DFT results

formula & system & functional & remark & result \\
\hline
pristine Si(100) in the p(2×2) asymmetric-dimer structure & band of the C-H stretch of CH3 bonded to N (one mode per cell) at the reacting site after the step Hf(NEtMe)4 → Hf(NEtMe)3* + NEtMe*, lateral cell size 1.2 nm² & PBEsol & not checked against measurements; the product may have lower forms & IR band intensity per simulation cell (electric field along the surface normal) 5.6 km/mol \\
the reaction CH3CH(CH3)OH* → CH3CH(CH2)OH* + H* on Mo(110) precovered with 4.5 N(CH3)2 per nm² & 1.12 nm² cell & optB88-vdW//rev-vdW-DF2 & the same calculation in rev-vdW-DF2 missed its lab check on clean surfaces' barriers; the layer rearranges into a higher form than its reference, and a lower one may exist & activation energy (Ea) relative to the adsorbed reactant state 1.07 eV; transition-state energy referenced to the vapour-phase reactant 0.62 eV \\
bare β-Si3N4(0001) & surface Si atom (bonded to 3 N, and to C of the adsorbate; 0.2 Å below the adsorbate-free surface's top heavy atom) beside reacted Ta(NMe2)5 (split into C8H23N4Ta (on N and Si), H (on N) and C2H6N (on Si)), coverage 0.67 per nm² & r²SCAN ΔSCF on r²SCAN+rVV10 geometries & its lab check passed, but had no case like this; the surface is metastable, as it has a lower form; other products may be lower & binding energy Eb of the silicon 2p3/2 level with respect to the vacuum level of the surface without adsorbates (calibrated to one measured line) 106.23 eV; binding energy offset of the silicon 2p3/2 photoemission peak from the substrate's own peak -0.58 eV; initial-state term of ΔEB(Si 2p3/2) relative to the substrate line -0.51 eV; Si 2p3/2 XPS shift due to final-state effects, measured from the substrate's own peak -0.07 eV \\
the reactant complex of the gas-phase protolysis Ti(CH3O)I3 + CH3OH → Ti(CH3O)2I2 + HI & singlet & ωB97X-D3(BJ) & - & S − S(separated reactants) at 298 K and 1 bar -156.0 J/(mol K); q_Hirshfeld (first reactant fragment) -0.19 e \\